At the TPSS level, a neutral copper-on-germanium antisite defect in Rh2CuGe (Fm-3m, No. 225) (32-atom cell) shows a density of states N(E) averaged over approximately E_F ± 0.4 eV of 0.654 states/eV per atom.
According to hybrid DFT (HSE06), an aluminum-on-iron substitution (next to 2 Co, 4 Fe, 2 Ni and 4 Pt) in Fe6Co3Pt4Ni3 (Cmmm, No. 65) (1 in 12) has a density of states N(E) averaged over approximately E_F ± 0.4 eV of 0.275 states/eV per atom, a spin polarisation in the vicinity of the Fermi level of -41.12 %, a net spin magnetization integrated over the cell of 54.92 Bohr magnetons and a largest single-site spin moment (m_max) of 3.449 Bohr magnetons.
At the hybrid DFT (HSE06) level, a neutral vacant strontium site in SrFeRhAs2 (I-4m2, No. 119) (25-atom cell) shows a density of states N(E) averaged over approximately E_F ± 0.4 eV of 0.269 states/eV per atom.
At the DFT (r2SCAN) level, YPd3AuB (P6/mmm, No. 191) shows a density of states N(E) averaged over approximately E_F ± 0.4 eV of 0.371 states/eV per atom.
At the DFT (r2SCAN) level, Y2NiAl (P4/mmm, No. 123) shows a density of states N(E) averaged over approximately E_F ± 0.4 eV of 0.591 states/eV per atom.
At the DFT-PBEsol level, a tantalum-on-niobium substitution in TiNbRu2 (P4/mmm, No. 123) (1 in 8) (remark: doubtful: the cells may differ in a second way, such as a distortion that only some of them made, so their differences needn't come from the stated change) shows a density of states N(E) averaged over approximately E_F ± 0.4 eV of 0.765 states/eV per atom.
At the HSE12s level, a neutral vacant copper site in Y2Ni4CuP3 (P-4m2, No. 115) (40-atom cell) shows a density of states N(E) averaged over approximately E_F ± 0.4 eV of 0.308 states/eV per atom.
According to DFT (LDA), Hf substituting for Fe in FeGe2 (I4/mcm) (1 in 8) has a density of states N(E) averaged over approximately E_F ± 0.4 eV of 0.597 states/eV per atom, a spin polarisation in the vicinity of the Fermi level of -30.69 % and a largest single-site spin moment (m_max) of 1.718 Bohr magnetons.
According to EV93, a neutral carbon interstitial in ScZr4Se8 (R-3m, No. 166) (26-atom cell) has a density of states N(E) averaged over approximately E_F ± 0.4 eV of 0.319 states/eV per atom.
At the hybrid DFT (HSE06) level, a neutral vacant carbon site (site 4 of 4) in Hf6VC7 (C2/m, No. 12) (42-atom cell) shows a density of states N(E) averaged over approximately E_F ± 0.4 eV of 0.160 states/eV per atom.
According to DFT-PBEsol, an indium-on-silicon substitution in LaPdZn2Si (Imm2, No. 44) (20% In) has a density of states N(E) averaged over approximately E_F ± 0.4 eV of 0.526 states/eV per atom.
At the r²SCAN+SOC level, Pt6Al8Si (R-3, No. 148) shows a density of states N(E) averaged over approximately E_F ± 0.4 eV of 0.173 states/eV per atom.
According to hybrid DFT (HSE06), a molybdenum-on-titanium substitution in Zr3Ti3Ge2P (P-62m, No. 189) (1 in 9) has a density of states N(E) averaged over approximately E_F ± 0.4 eV of 0.364 states/eV per atom.
According to HSE12s, a neutral tin-on-gold antisite defect in AuSnSb (F-43m, No. 216) (24-atom cell) has a density of states N(E) averaged over approximately E_F ± 0.4 eV of 0.303 states/eV per atom.
At the DFT-PBEsol level, SrCuFeCoF8 (Cmm2, No. 35) (remark: doubtful) shows a density of states N(E) averaged over approximately E_F ± 0.4 eV of 0.675 states/eV per atom.
According to OFR2, 2H-tantalum diselenide has a density of states N(E) averaged over approximately E_F ± 0.4 eV of 0.656 states/eV per atom.